Calculated properties

- the reaction 3 Rh(Me-amd)(CO)2(g) + 4 SiH4(g) → Rh3Si4(s) + 3 CH3NCCH2(g) + 3 HCN(g) + 6 CO(g) + 25/2 H2(g), Me-amd: N,N'-dimethylacetamidinate: CCSD(T) with measured sublimation enthalpies and rev-vdW-DF2's formation energy of the solid reaction enthalpy at 298 K 4.01 eV
- 4H-silicon carbide (P63mc), rhodium in an interstitial position, net spin moment: 2 μB for charge +1, 1 μB for charge 0, metastable defect configuration for charge +1: r2SCAN (remark: this method missed its lab check) transition level above valence band (+1/0) 0.46 eV, transition level below conduction band (+1/0) 2.15 eV
- α-AlF3(11-20), reaction Al(CH3)* + F* + CH4(g) → Al(CH3)2* + HF(g) at a top Al atom (originally bonded to 5 F), 1.39 nm² cell: ωB97M-V//r²SCAN+rVV10 (remark: not checked against measurements; a state may be metastable) reaction energy of the ligand's uptake 3.35 eV
- β-gallium oxide (C2/m), gallium-site copper, Ga_oct site, q = 0, total spin moment 2 μ_B per defect, 1×10²⁰ defects cm⁻³: PBEsol (partly with r²SCAN force constants) + T-matrix and Boltzmann transport (remark: the same calculation in r2SCAN missed its lab check; leaves out scattering by the defect's spin or reorientation; the longest shear waves are probably too slow) mean phonon-defect scattering rate (1 THz) 0.086 ns⁻¹
- rutile tin dioxide (P42/mnm), tin-site gallium next to an oxygen monovacancy, charge +1, atom: Ga with 5 O at 1.84 to 1.98 Å, part of the defect: r²SCAN ΔSCF (remark: such values missed their lab check, which had only other elements) core-level Ga 2p binding-energy shift (relative to Ga on Sn's site at charge -1) 0.91 eV, initial-state part of the Ga 2p shift (relative to Ga on Sn's site at charge -1) 0.95 eV, final-state (screening) part of the Ga 2p shift (relative to Ga on Sn's site at charge -1) -0.04 eV
- free-standing (011) slab of polar orthorhombic (Pca21) HfO2 with 6 cation layers, bare slab, polar direction along c: PBEsol on r²SCAN+rVV10 geometries (remark: not checked against measurements; it may have no barrier to the lower form; only metastable) vacuum level at the polarization's positive face minus that at its negative face -1.19 eV
- free-standing (010) slab of polar orthorhombic (Pca21) ZrO2 with 2 cation layers, polarization along c, H2O adsorbed on both sides, 2 per side per 27 Å² surface cell: PBEsol on r²SCAN+rVV10 geometries (remark: the same calculation in r2SCAN+rVV10 missed its lab check; rough, as the bare film leaves this phase) energy change from the bare film (per H2O taken up, negative if favorable) -1.171 eV
- Tl substituting for Au at the Σ7 (321)[-111] symmetric tilt grain boundary in fcc Au, thallium at an areal density of one atom per 0.32 nm² of interface, tensile loading normal to the interface at 0 K, no transverse strain allowed, 44-site bicrystal with a minimum width of 5.1 Å and interfaces 12 Å apart: RPBE (remark: not checked against measurements; a rearranged structure's, as it gave way in part first, so it may depend much on the loading steps; usually a few % past an instability) ideal tensile strength (the highest normal stress) 4.1 GPa
- gaseous SiEt(OMe), name: ethyl(methoxo)silicon: binary-encounter-Bethe (BEB) theory on Hartree-Fock orbitals with an ωB97M-V threshold (remark: not checked against measurements) peak total electron-impact ionization cross section 13.3 Å², electron energy at the peak of the ionization cross section 72 eV
- gas-phase reaction TaF4(NEt2) → TaF4(NHEt) + C2H4: transition-state theory on ωB97M-V//PBE0-D3(BJ) (remark: not checked against measurements) log10 of the high-pressure rate constant in s⁻¹ (200 °C) -18.4, log10 of the high-pressure rate constant in s⁻¹ (300 °C) -12.7, log10 of the high-pressure rate constant in s⁻¹ (400 °C) -8.7
- magnesium aluminate spinel (Fd-3m), copper in an interstitial position: HSE06 (remark: a lower state may be missing; less sure for a partly filled d or f shell; a charge may not be stable; the host's gap may be too narrow; this method missed its lab check) transition level above valence band (+3/+2) 0.27 eV, transition level below conduction band (+3/+2) 6.91 eV
- O + Kr system (two neutral atoms in free space), lowest electronic state obtained, classical binary collision, repulsive part of the potential only, energy in the centre-of-mass frame: scalar-relativistic ωB97M-V (remark: not checked against measurements) momentum-transfer cross section (at 100 eV) 2.59 Å², momentum-transfer cross section (at 300 eV) 1.57 Å², momentum-transfer cross section (at 1000 eV) 0.742 Å², momentum-transfer cross section (at 3000 eV) 0.329 Å²
- removal of one neutral hydrogen atom from AlH(NH2)2⁺ in vacuum to leave Al(NH2)2⁺: ωB97M-V//ωB97X-D3(BJ) (remark: not checked against measurements) dissociation energy at 0 K 1.10 eV
- hydroxylated wurtzite ZnO(10-10), with 3.0 terminal OH, 3.0 bridging OH and 3.0 H2O per nm², reaction O-H* + TiCl4 → O-TiCl3* + HCl (first ligand exchange), 1.34 nm² cell: transition-state theory on RPBE//r²SCAN+rVV10 (remark: r2SCAN+rVV10 missed its lab check on barriers; a lower path may exist; other bonds change too) log10 of the rate of crossing the barrier in s⁻¹ (from the gas at 1 Torr, per free site, 400 °C) -4.7
- the gas-phase reaction SiF4(OH2) → SiF4 + H2O: PBE0-D3(BJ) (remark: a ligand is only loosely held) Si-O distance to the leaving ligand in the reactant 2.833 Å, total Wiberg-Mayer bond order to the leaving ligand 0.06, Bader charge on the leaving ligand in the reactant 0.02 e, electronic dissociation energy to unrelaxed fragments 21 kJ/mol
- amorphous GaZnO_x (Ga/Zn = 5/1), O atom (neighbours Ga at 1.81 Å (which has 3 O), Ga at 2.01 Å (5 O), Ga at 2.11 Å (5 O); 3.0 Å from the defect) at an O vacancy holding one H (charge 0; as H on metal; the missing O was bonded to 3 Ga; nearest metals Ga at 1.3 Å, Ga at 1.7 Å, Ga at 2.8 Å, Ga at 3.3 Å and Ga at 3.5 Å): r2SCAN (remark: not checked against measurements; a learned potential made the glass; this form is never the stable one in HSE06) isotropic ¹⁷O hyperfine coupling -33.3 MHz, principal ¹⁷O hyperfine value (smallest in size) -22.7 MHz, principal ¹⁷O hyperfine value (middle in size) -23.3 MHz, principal ¹⁷O hyperfine value (largest in size) -53.9 MHz
- gaseous SiHClBr, name: bromochlorosilyl radical: ωB97M-V//ωB97X-D3(BJ) adiabatic ionization energy 7.61 eV
- CH3CH2CH3* → CH3CH2CH2* + H* on the Si-terminated Mo3Si(110) surface: r²SCAN+rVV10//rev-vdW-DF2 (remark: the same calculation in rev-vdW-DF2 missed its lab check; the barrier may be too low, as DFT didn't follow the whole path) activation barrier from the adsorbed reactant 1.18 eV, energy of the transition state relative to the gas-phase reactant 0.79 eV
- a-In2O3, In atom (bonded to 6 O; to 5 O without the defect; 3.14 Å from the defect) at interstitial H (charge -1; as a hydroxyl; nearest metals In at 2.7 Å, In at 2.8 Å, In at 2.9 Å, In at 3.0 Å and In at 3.1 Å): r2SCAN (remark: not checked against measurements; a learned potential made the glass; it may ionize in a larger cell; metals trap two of the electrons, and in HSE06 such forms are almost never as stable as charge +1; without the cell's charged background, about 0.2 eV higher per unit of positive charge; with the core hole its sign may differ) initial-state In 1s binding-energy shift (relative to its element's mean in the defect-free film) 0.34 eV, initial-state In 1s binding-energy shift (relative to the same atom without the defect) 0.09 eV
- ordered In0.125Al0.875N (Cm), indium-site antimony, chemically ordered alloy, μ − μ_element = -0.5 eV for Sb and 0 eV for In: r²SCAN with HSE06 band edges (remark: not checked against measurements) formation energy with Fermi level at valence band top (charge +2) -2.29 eV, formation energy with Fermi level at valence band top (charge +1) 0.83 eV, formation energy with Fermi level at valence band top (charge 0) 4.22 eV, formation energy with Fermi level at valence band top (charge -1) 8.80 eV, formation energy with Fermi level at valence band top (charge -2) 13.71 eV, formation energy with Fermi level in mid gap 2.24 eV
- wurtzite AlN alloyed with Sc at 25% of cation sites, where Sc-containing and Sc-free basal cation planes alternate, zero stress, Al36Sc12N48 supercell, homogeneous polarization switching via the layered hexagonal phase: LDA (remark: not checked against measurements) switching barrier 96.4 meV per formula unit, energy of the reversed state relative to the start, with the dopants left in place -0.1 meV per formula unit
- Si(111), with one H on each top Si atom, etch step (*Si)3SiH + H2O(g) → (*Si)3Si(OH) + H2(g) (H2O replacing H), 1.15 nm² cell: transition-state theory on rev-vdW-DF2//r²SCAN+rVV10 (remark: r2SCAN+rVV10 missed its lab check on barriers) log10 of the rate of crossing the barrier in s⁻¹ (from the gas at 1 Torr, per free site, 25 °C) -19.3, log10 of the rate of crossing the barrier in s⁻¹ (from the gas at 1 Torr, per free site, 250 °C) -9.9, log10 of the rate of crossing the barrier in s⁻¹ (from the gas at 1 Torr, per free site, 600 °C) -4.7
- decomposition of surface-bound SiH4 to surface-bound SiH3 and H on Mo(110) with 10.7 coadsorbed F atoms per nm², 1.12 nm² surface supercell: r²SCAN+rVV10//rev-vdW-DF2 (remark: not checked against measurements; the layer rearranges into a higher form than its reference, and a lower one may exist; an adsorbed state may be short-lived; it may split as it lands; the layer has a lower arrangement that the search missed) reaction energy (each species adsorbed separately) -0.96 eV
- gas-phase dissociative electron attachment e⁻ + Mo(EtCp)(CO)2 → Mo(EtCp)(CO)⁻ + CO: PBE0-D3(BJ)//ωB97X-D3(BJ) (remark: not checked against measurements; a ground state's spin is unsure) thermochemical threshold energy at 0 K 1.45 eV